| crystal | symmetry | method | volume [Å³/atom] |
|---|---|---|---|
| Ag₅GeVO₇ | P2₁ | r2SCAN meta-GGA | 14.6 |
| Ti₂Si₅ | Cmcm | r2SCAN meta-GGA | 16.0 |
| Mg₂MoO₅ | C2/m | r2SCAN meta-GGA | 14.0 |
| B₂S | I4₁/amd | r2SCAN meta-GGA | 10.2 |
| ThTe2 | P4/nmm | r²SCAN+rVV10 | 32.3 |
| ZnAlPO | P1 | r²SCAN+rVV10 | 15.3 |
| Y₂Ni₂O₅ | P2₁/m | r²SCAN+U | 12.4 |
| Ta₂V₆Ru₁₆ZnGe₇ | Fm3̄m | r2SCAN meta-GGA | 13.7 |
| ZnTa₂O₅ | Amm2 | r2SCAN meta-GGA | 13.9 |
| Y₂TiVO₆ | P2₁/c | r²SCAN+U | 11.5 |
| HfTaNb₂S₂ | P4mm | MS2 | 17.6 |
| HfV₂C | P4/nmm | r2SCAN meta-GGA | 13.5 |
| TiSn₂ | P4/mmm | r2SCAN meta-GGA | 22.2 |
| CuSnO₃ | P1̄ | r²SCAN+rVV10 | 11.5 |
| MgCr2ZrTe5 | C2/m | r²SCAN+rVV10 | 25.9 |
| Sr₃SnOSe₄ | Cmc2₁ | r2SCAN meta-GGA | 27.2 |